Fm-3m NaCl(100) on I-42d CaGeN2(001) was studied in r²SCAN+rVV10, where its work of separation W_sep equals 0.647 J/m2, its shortest interfacial contact distance equals 2.35 Å and its interface dipole equals -0.450 eV.
RbLaO2(10-14) (R-3m) covered by Ca2Ga2O5(110) (Ima2) was studied in r²SCAN+rVV10, where its work of separation W_sep equals 1.12 J/m2, its shortest interfacial contact distance equals 1.81 Å and its interface dipole equals 1.61 eV.
Within r²SCAN+rVV10, P63/mmc WS2(0001) on Pmc21 AlInN2(010) [wurtzite (10-10)] is found to have a work of separation W_sep of 0.649 J/m2, a shortest interfacial contact distance of 2.83 Å and an interface dipole of -0.321 eV.
InGaAs2(001) (P-4m2) [zincblende (100)] covered by NaBr(100) (Fm-3m) was studied in r²SCAN+rVV10, where its work of separation W_sep equals 0.471 J/m2, its shortest interfacial contact distance equals 3.07 Å and its interface dipole equals -0.917 eV.